With r2SCAN meta-GGA, we obtain for Fe2PtCu (space group Cmmm) a states at the Fermi level of 0.50 per eV per atom. With r2SCAN meta-GGA, we obtain for CoNi2IrAl4 (space group R-3m) a states at the Fermi level of 0.36 per eV per atom. With r2SCAN meta-GGA, we obtain for CaNi2Sn3 (space group C2/m, #12) a states at the Fermi level of 0.41 per eV per atom. With r2SCAN meta-GGA, we obtain for NbRh3Zn2 (space group Cmmm, #65) a states at the Fermi level of 0.29 per eV per atom. With r2SCAN+U, we obtain for BaFeRuO6 (space group P312, #149) a states at the Fermi level of 0.15 per eV per atom. Calculations on MnIrCuGa (space group F-43m, #216) with r2SCAN meta-GGA yield a states at the Fermi level of 0.31 per eV per atom. With r2SCAN meta-GGA, we obtain for Fe2Rh3Pt2 (space group Cmmm, #65) a states at the Fermi level of 0.92 per eV per atom. With r2SCAN meta-GGA, we obtain for Gd3Mg2Au3In (space group Amm2) a states at the Fermi level of 0.63 per eV per atom. With r2SCAN meta-GGA, we obtain for Ca7Pt2Ag2 (space group Imm2, #44) a states at the Fermi level of 0.49 per eV per atom. With r2SCAN meta-GGA, we obtain for Y2Mg2Cu15 (space group R-3m, #166) a states at the Fermi level of 0.52 per eV per atom. With r2SCAN meta-GGA, we obtain for Zr3Fe3CuGe2 (space group P-62m) a states at the Fermi level of 0.36 per eV per atom. Calculations on Ca5Ag4 (space group C2/m) with r2SCAN meta-GGA yield a states at the Fermi level of 0.61 per eV per atom. With r2SCAN meta-GGA, we obtain for Y5Os4Si14 (space group P21/c) a states at the Fermi level of 0.32 per eV per atom. With r2SCAN+rVV10, we obtain for NaAg2Br4 (space group Imma, #74) a states at the Fermi level of 0.58 per eV per atom. With r2SCAN meta-GGA, we obtain for TaPd6Ga (space group P4/mmm) a states at the Fermi level of 0.14 per eV per atom. With r2SCAN meta-GGA, we obtain for Sr2RhPd3Sb4 (space group P-4m2, #115) a states at the Fermi level of 0.51 per eV per atom. Calculations on V5W4Pd (space group P4/mmm, #123) with r2SCAN meta-GGA yield a states at the Fermi level of 0.80 per eV per atom. Calculations on Ca2IrCuGa (space group Imm2) with r2SCAN meta-GGA yield a states at the Fermi level of 0.44 per eV per atom. With r2SCAN meta-GGA, we obtain for LaPd2P (space group Cmcm, #63) a states at the Fermi level of 0.66 per eV per atom. Calculations on HfNi3 (space group R-3m, #166) with r2SCAN meta-GGA yield a states at the Fermi level of 0.24 per eV per atom. Calculations on LaMgZn11 (space group C2/m, #12) with r2SCAN meta-GGA yield a states at the Fermi level of 0.21 per eV per atom. With r2SCAN meta-GGA, we obtain for La2Pd4Ga3Sn (space group P-4m2) a states at the Fermi level of 0.57 per eV per atom. With r2SCAN meta-GGA, we obtain for Pd2Bi (space group Cmc21, #36) a states at the Fermi level of 0.27 per eV per atom. With r2SCAN meta-GGA, we obtain for YPdPtSi2 (space group P4/nmm) a states at the Fermi level of 0.42 per eV per atom. With r2SCAN+rVV10, we obtain for ordered Zr0.5Ti0.5Te2 (space group P2/m, #10) a states at the Fermi level of 0.33 per eV per atom. Calculations on YTi4Ir5 (space group P4/mmm, #123) with r2SCAN meta-GGA yield a states at the Fermi level of 0.81 per eV per atom. With r2SCAN meta-GGA, we obtain for Pd6AuSb2 (space group C2/m, #12) a states at the Fermi level of 0.42 per eV per atom. With r2SCAN meta-GGA, we obtain for LaPd2Sn3 (space group Pbcm) a states at the Fermi level of 0.37 per eV per atom. Calculations on CrMnRuSn (space group F-43m, #216) with r2SCAN meta-GGA yield a states at the Fermi level of 0.39 per eV per atom. Calculations on MnAuZn2 (space group Fm-3m, #225) with r2SCAN meta-GGA yield a states at the Fermi level of 0.28 per eV per atom. Calculations on MgHfPd (space group P4/nmm) with r2SCAN meta-GGA yield a states at the Fermi level of 0.52 per eV per atom. With r2SCAN meta-GGA, we obtain for Y2Cu4GaAl3 (space group P-4m2) a states at the Fermi level of 0.45 per eV per atom.